Compound; Space group; System; Functional; Remark; Overall reaction energy per atom removed [eV]
bulk AlF3; R-3c; etch reaction AlF3(s) + 2 HBr(g) → AlFBr2(g) + 2 HF(g); ωB97M-V//r2SCAN+rVV10; only r2SCAN+rVV10 has a lab check's verdict; 3.69
β-ZrF4(100); -; reaction Zr* + 4 F* + 3 iPrOH(g) → Zr vacancy + ZrF(OiPr)3(g) + 3 HF(g) at a top Zr atom (originally bonded to 6 F), 1.54 nm² cell; RPBE//r2SCAN+rVV10; r2SCAN+rVV10 missed its lab check on which materials etch; 2.22
fluorine-terminated bixbyite-type In2O3(111) with a F surface density of 3.4 nm⁻²; -; reaction In* + 3 F* + 3 HBr(g) → In vacancy + InBr3(g) + 3 HF(g) at a top In atom (originally bonded to 3 O and 3 F), periodic surface cell, 1.78 nm² in area; rev-vdW-DF2//r2SCAN+rVV10; r2SCAN+rVV10 missed its lab check on which materials etch; 3.14
Ru(0001) with an adatom; -; reaction Ru* + 5 CO(g) → Ru(CO)5(g) at the added Ru atom (originally bonded to 3 Ru), 1.57 nm² cell; rev-vdW-DF2//r2SCAN+rVV10; "not checked against measurements; its electronic state is in doubt"; -5.15
CoCl2(10-14) with one added CoCl2 unit; -; reaction Co* + 2 Cl* + 2 H(Me2amd)(g) → Co(Me2amd)2(g) + 2 HCl(g) (Me2amd = N,N'-dimethylacetamidinate) at the added Co atom (originally bonded to 4 Cl), 1.49 nm² cell; rev-vdW-DF2//r2SCAN+rVV10; "r2SCAN+rVV10 missed its lab check on which materials etch; another spin state is close in energy; its electronic state is in doubt"; 1.34
(10-14) surface of MgCl2; -; reaction Mg* + 2 Cl* + pyridine(g) → Mg vacancy + MgCl2(py)(g) (py = pyridine) at a top Mg atom (originally bonded to 5 Cl), periodic surface cell, 1.56 nm² in area; HSE06-D3(BJ)//r2SCAN+rVV10; not checked against measurements; 1.97
solid ZrF4; C2/c; etch reaction ZrF4(s) + 3 CH3OH(g) → ZrF(OCH3)3(g) + 3 HF(g); r2SCAN+rVV10; -; 3.95
LaF3(0001); -; reaction La* + 3 F* + 3 CH3COOH(g) → La vacancy + La(CH3COO)3(g) + 3 HF(g) at a top La atom (originally bonded to 9 F), 1.33 nm² cell; RPBE//r2SCAN+rVV10; r2SCAN+rVV10 missed its lab check on which materials etch; 3.28
bulk Ag; Fm-3m; etch reaction Ag(s) + HI(g) + PMe3(g) → AgI(PMe3)(g) + 0.5 H2(g); rev-vdW-DF2//r2SCAN+rVV10; only r2SCAN+rVV10 has a lab check's verdict; -0.52
solid MgO; Fm-3m; etch reaction MgO(s) + 2 Hhfac(g) → Mg(hfac)2(g) + H2O(g); r2SCAN+rVV10; -; 0.04
AlOF in the amorphous phase; -; reaction Al* + 3 F* + 3 Hacac(g) → Al vacancy + Al(acac)3(g) + 3 HF(g) at a top Al atom (originally bonded to 4 F and 2 O), after surface restructuring, in a cell of 1.39 nm²; r2SCAN+rVV10; "this method missed its lab check on which materials etch; one site of one small amorphous model"; 4.37
(10-10) surface of fluorinated wurtzite-type ZnO, 11.9 F atoms/nm²; -; reaction Zn* + 2 F* + 2 HCl(g) → Zn vacancy + ZnCl2(g) + 2 HF(g) at a top Zn atom (originally bonded to 4 F and 1 O), periodic surface cell, 1.34 nm² in area; HSE06-D3(BJ)//r2SCAN+rVV10; "r2SCAN+rVV10 missed its lab check on which materials etch; the surface is metastable, as it has a lower form"; 1.14